Computed values

NiCa6As2 (P-62m) / r²SCAN / density of states within about 0.2 eV of the Fermi level 0.563 states/eV per atom
PtAg (P-3m1) / HSE06 (remark: doubtful: it includes the strain energy of another functional's geometry) / formation energy -0.01 eV per atom
(100) Ti3ZrN4 surface (I4/mmm), 6.5 Å thick film / r2SCAN+rVV10 / density of states within about 0.2 eV of the Fermi level 0.366 states/eV per atom
Nb2NiS4Se2 (C2/m) / r²SCAN / density of states within about 0.2 eV of the Fermi level 0.180 states/eV per atom
ZrTe, neutral Te vacancy in a sheet, 36-atom cell / HSE12s (remark: doubtful) / ionization potential 3.90 eV
AlMnF5 (Cmcm) / PBEsol+DMFT / largest lasting moment of a d shell in the paramagnet 4.924 μB / largest instantaneous moment of a d shell 4.931 μB
fluorite-type Sn2Pt / r²SCAN / density of states within about 0.2 eV of the Fermi level 0.317 states/eV per atom / mean Fermi velocity 9.340 10⁵ m/s
Sc4Pd2Al (R-3m) / PET-OMat-S (machine-learned potential) (remark: without LO-TO splitting) / highest zone-center phonon frequency 276 cm⁻¹